Within r2SCAN, WVNb₂ (P4/mmm, tetragonal) is found to have a mean Bader basin volume (Nb) of 16.2 Å³, a mean Bader basin volume (V) of 13.1 Å³ and a mean Bader basin volume (W) of 20.8 Å³. Within r2SCAN, cubic spinel zinc indate is found to have a mean Bader basin volume (Zn) of 11.8 Å³, a mean Bader basin volume (In) of 11.3 Å³ and a mean Bader basin volume (O) of 13.6 Å³. Within r2SCAN, IrSr₆Ba₂ (Fm-3m, cubic) is found to have a mean Bader basin volume (Ba) of 55.2 Å³, a mean Bader basin volume (Sr) of 49.4 Å³ and a mean Bader basin volume (Ir) of 63.5 Å³. Within r2SCAN, Sn₇CuTi₁₀ (P-31m, trigonal) is found to have a mean Bader basin volume (Ti) of 12.4 Å³, a mean Bader basin volume (Cu) of 17.2 Å³ and a mean Bader basin volume (Sn) of 27.0 Å³. WPd4Pt (P2/m) was studied in r2SCAN, where its mean Bader basin volume (W) equals 13.6 Å³, its mean Bader basin volume (Pd) equals 15.0 Å³ and its mean Bader basin volume (Pt) equals 16.6 Å³. Within r2SCAN+rVV10, UK₂RbTe₄ (P2/m, monoclinic) is found to have a mean Bader basin volume (Rb) of 28.1 Å³, a mean Bader basin volume (K) of 24.1 Å³, a mean Bader basin volume (U) of 22.8 Å³ and a mean Bader basin volume (Te) of 54.3 Å³. Within r2SCAN, Cs3K2TcO6 (C2/m) is found to have a mean Bader basin volume (Cs) of 31.2 Å³, a mean Bader basin volume (K) of 19.2 Å³, a mean Bader basin volume (Tc) of 8.7 Å³ and a mean Bader basin volume (O) of 15.2 Å³. Cu6SnGe (Pmm2) was studied in r2SCAN, where its mean Bader basin volume (Cu) equals 12.1 Å³, its mean Bader basin volume (Sn) equals 17.6 Å³ and its mean Bader basin volume (Ge) equals 15.5 Å³. Mn2Pd3Au2 (C2/m) was studied in r2SCAN, where its mean Bader basin volume (Mn) equals 11.1 Å³, its mean Bader basin volume (Pd) equals 16.3 Å³ and its mean Bader basin volume (Au) equals 19.2 Å³. Within r2SCAN, Ti₈Hf (I4/mmm, tetragonal) is found to have a mean Bader basin volume (Hf) of 25.8 Å³ and a mean Bader basin volume (Ti) of 16.9 Å³. HfTiMoNi (F-43m) was studied in r2SCAN, where its mean Bader basin volume (Hf) equals 14.1 Å³, its mean Bader basin volume (Ti) equals 10.5 Å³, its mean Bader basin volume (Mo) equals 21.2 Å³ and its mean Bader basin volume (Ni) equals 16.8 Å³. Within r2SCAN+rVV10, C₁₀H₁₁ClN₂OS (P-1, triclinic) is found to have a mean Bader basin volume (C) of 9.5 Å³, a mean Bader basin volume (H) of 5.6 Å³, a mean Bader basin volume (O) of 16.2 Å³, a mean Bader basin volume (N) of 13.7 Å³, a mean Bader basin volume (S) of 31.6 Å³ and a mean Bader basin volume (Cl) of 30.8 Å³. ZnCu₅ (Cmmm, orthorhombic) was studied in r2SCAN, where its mean Bader basin volume (Cu) equals 11.8 Å³ and its mean Bader basin volume (Zn) equals 11.6 Å³. Within r2SCAN, NiNb₆As₂ (P-62m, hexagonal) is found to have a mean Bader basin volume (Nb) of 15.8 Å³, a mean Bader basin volume (Ni) of 15.0 Å³ and a mean Bader basin volume (As) of 20.0 Å³. AuPd₂Nb (Pm, monoclinic) was studied in r2SCAN, where its mean Bader basin volume (Nb) equals 13.0 Å³, its mean Bader basin volume (Pd) equals 16.2 Å³ and its mean Bader basin volume (Au) equals 18.3 Å³. Within r2SCAN, Ta₂In₃Cu₃S₈ (C2, monoclinic) is found to have a mean Bader basin volume (Cu) of 13.7 Å³, a mean Bader basin volume (In) of 33.0 Å³, a mean Bader basin volume (Ta) of 13.8 Å³ and a mean Bader basin volume (S) of 29.9 Å³. Within r2SCAN, Au₂PdMg₅ (Pbam, orthorhombic) is found to have a mean Bader basin volume (Mg) of 6.4 Å³, a mean Bader basin volume (Pd) of 35.8 Å³ and a mean Bader basin volume (Au) of 37.5 Å³. Within r2SCAN, MnTa4Se8 (F-43m) is found to have a mean Bader basin volume (Mn) of 14.9 Å³, a mean Bader basin volume (Ta) of 14.3 Å³ and a mean Bader basin volume (Se) of 27.1 Å³. Within r2SCAN+U, W₁₄Na₅O₄₄ (P-1, triclinic) is found to have a mean Bader basin volume (Na) of 8.9 Å³, a mean Bader basin volume (W) of 9.3 Å³ and a mean Bader basin volume (O) of 15.4 Å³. KFrPo₂ (P-6m2, hexagonal) was studied in r2SCAN+rVV10, where its mean Bader basin volume (Fr) equals 48.1 Å³, its mean Bader basin volume (K) equals 25.7 Å³ and its mean Bader basin volume (Po) equals 61.8 Å³. Within r2SCAN, Al₅Co₂Sr (Immm, orthorhombic) is found to have a mean Bader basin volume (Sr) of 18.9 Å³, a mean Bader basin volume (Co) of 31.2 Å³ and a mean Bader basin volume (Al) of 11.7 Å³. Sr3Mg4In2 (C2/m) was studied in r2SCAN, where its mean Bader basin volume (Sr) equals 22.8 Å³, its mean Bader basin volume (Mg) equals 24.0 Å³ and its mean Bader basin volume (In) equals 56.8 Å³. Within r2SCAN, AuPd₈Se₂ (Cm, monoclinic) is found to have a mean Bader basin volume (Pd) of 15.8 Å³, a mean Bader basin volume (Au) of 19.2 Å³ and a mean Bader basin volume (Se) of 15.6 Å³. Within r2SCAN+rVV10, YbBr2 (Pnnm) is found to have a mean Bader basin volume (Yb) of 17.1 Å³ and a mean Bader basin volume (Br) of 38.9 Å³.